Computed values

| Formula | Symmetry | Theory | Result |
|---|---|---|---|
| Ba₃Sr₂As₃ | No. 193 | r2SCAN+rVV10 | barium 5p occupation number per atom 6.0; occupied Ba 5p band center relative to the valence band maximum -13.85 eV; arsenic 4s occupation number per atom 1.8; occupied As 4s band center relative to the valence band maximum -9.77 eV; arsenic 4p occupation number per atom 4.9; occupied As 4p band center relative to the valence band maximum -1.83 eV |
| SrMoSbO₆ | No. 163 | r2SCAN+U | oxygen 2p occupation number per atom 5.0; occupied O 2p band center relative to the valence band maximum -3.55 eV |